W_3 cluster on NH₂/H-terminated Si(100)-(2×1) (one NH₂ and one H per dimer, all NH₂ on the same side of the dimer row), most stable isomer identified, with any surface reaction by rev-vdW-DF2 (remark: the same calculation in r2SCAN+rVV10 missed its lab check; an atom lies within the surface; it reacts with the surface, and a lower structure may well be missing) => E/atom above the bulk metal 2.47 eV, mean adsorption energy per atom relative to free atoms (positive = exothermic) 6.27 eV